First-principles data

At the PBEsol ΔSCF on r2SCAN+rVV10 geometries level, a surface Al atom (bonded to 3 O, and to O of the adsorbate; 0.5 Å above the adsorbate-free surface's top heavy atom) beside reacted EtCOOH (split into C3H5O2 (on Al) and H (on O)) on clean (0001)-oriented α-Al₂O₃ surface (surface concentration Γ = 0.73 nm⁻²) (remark: its calibration, in a metal, may not carry over; other products may be lower) shows an E_B(Al 2p3/2) (adsorbate-free surface E_vac = 0, calibrated to one experimental line) of 78.64 eV.